Within r2SCAN+D3(BJ), a sheet of YFBr2 (Immm) (4 layers) is found to have an ionization energy of 7.78 eV.
The (010) face of monoclinic ferric arsenate (12.2 Å thick) was studied in vdW-DF (remark: not the ground state), where its ionization energy equals 6.72 eV.
Within r2SCAN+rVV10, the (11-20) surface of CsMnVCl6 (P312) (9.5 Å film) is found to have an ionization energy of 6.12 eV.
The (010) face of AsNa$_{2}$Tl (P2$_{1}$/m) (11.3 Å thick) was studied in LDA, where its ionization energy equals 3.37 eV.
Within HSE06, the (110) face of silver(III) oxide (Ag$_{2}$O$_{3}$) (Fdd2) (12.1 Å thick) is found to have an ionization energy of 7.04 eV.
Within MS-PBEl, the (100) face of PdRb$_{2}$SSe (Cmc2$_{1}$) (7.4 Å thick) is found to have an ionization energy of 2.63 eV.
A (11$\bar{2}$0)-oriented film of AsCuMg (roughly 8 angstroms thick, using the ordered phase's crystallographic axes, outermost magnesium atoms replaced by mercury) was studied in HSE06, where its ionization energy equals 5.03 eV.
Within PBEsol, the (110) face of PS$_{3}$Tl (Immm) (15.4 Å thick) is found to have an ionization energy of 5.67 eV.